We ran DFT (LDA) on a 2D slab of ZnSnSSe (space group P3m1, No. 156) (1 layer) (remark: doubtful: it includes the strain energy of another functional's geometry) and found that its enthalpy of formation is -0.43 eV per atom. When a Br-on-Se substitution in Cu2SiSe4 (space group I-42m, No. 121) (1 in 20) is calculated with DFT (r2SCAN), the lattice parameter along the a axis is 5.482 Å, the lattice constant c is 10.43 Å, the mean dopant–neighbour distance over the 3 closest atoms is 2.533 Å and the relative change in mean atomic volume is 1.343 %. We ran r2SCAN+D3(BJ) on a Sb-on-Sn substitution (site 3 of 5) in CdSn5O6 (cadmium tin oxide) (space group P1, No. 1) (1 in 15) (remark: doubtful: the cell may not be fully relaxed) and found that its calculated largest spacing between adjacent energy levels near the Fermi level is 0.325 eV. We ran r2SCAN+D3(BJ) on 1T-HfS2 (space group P-3m1) and found that its volume per atom is 22.3 Å3/atom. When intermetallic LiTiIrSn (space group F-43m, No. 216) is calculated with DFT (PBEsol), the calculated band gap Eg is 0.97 eV. We ran DFT (r2SCAN) on a neutral Ge vacancy (site 2 of 2) in SrGe2 (strontium germanide) (space group R-3m, No. 166) (24-atom cell, Ge-rich) (remark: doubtful) and found that its E_f is 1.18 eV. When a neutral O vacancy (next to 2 Hf and 1 Ir) in Hf2WIrO8 (space group Cmmm) (24-atom cell) is calculated with hybrid DFT (HSE06), the calculated largest spacing between adjacent energy levels near the Fermi level is 1.625 eV, the calculated E_gap (HOMO-LUMO) is 1.625 eV, the total magnetic moment per cell is 2 μB and the largest atomic spin magnetic moment is 0.521 μB. Measurements on undoped SiC (15R, R3m) find a band gap of 3.02 eV (0 K). When a Li-on-Si substitution (site 3 of 5) in 15R-SiC (space group R3m, No. 160) (1 in 35) is calculated with r2SCANh, the calculated largest spacing between adjacent energy levels near the Fermi level is 1.326 eV, the calculated E_gap (HOMO-LUMO) is 1.109 eV, the total magnetic moment per cell is 3 μB and the largest atomic spin magnetic moment is 0.391 μB. When an α-AlCuBr4(101) slab (10.0 Å film) is calculated with hybrid DFT (HSE06), the electron affinity (EA) is 2.75 eV. When Cu2CdGeTe4 (I-42m) is measured, a = 6.14 Å (tetragonal, XRD). We ran DFT (r2SCAN) on Cu2CdGeTe4 (space group I-42m) and found that its lattice parameter along the a axis is 6.215 Å and its lattice constant c is 11.89 Å. We ran hybrid DFT (HSE06) on the (100) surface plane of RbLiSe (rubidium lithium selenide) (space group P4/nmm, No. 129) (6.8 Å film) and found that its ionization potential is 4.58 eV. We ran DFT (LDA) on a neutral Ga vacancy (next to 3 As and 1 P) in Ga3Al3PAs5 (space group Pmm2) (24-atom cell, from the pure elements) (remark: doubtful) and found that its E_f is 3.67 eV. We ran rev-vdW-DF2 on a neutral Hf-on-Zr antisite in HfZrO2Se2 (space group Pmm2) (24-atom cell) and found that its calculated largest spacing between adjacent energy levels near the Fermi level is 0.746 eV and its calculated E_gap (HOMO-LUMO) is 0.746 eV. We ran hybrid DFT (HSE06) on ScAuZn (space group P-62m) and found that its electronic DOS in a window of about ±0.4 eV centered on the Fermi energy is 0.526 states/eV per atom. When a neutral Te self-interstitial in ordered Mg0.5Cd0.25Hg0.25Te (space group I-4, No. 82) (32-atom cell, from the pure elements) is calculated with PET-OMat-S (machine-learned potential), the E_f is 1.20 eV. We ran PET-OMat-S (machine-learned potential) on Ni2AuZn (space group Pmmn) and found that its enthalpy of formation is -0.11 eV per atom.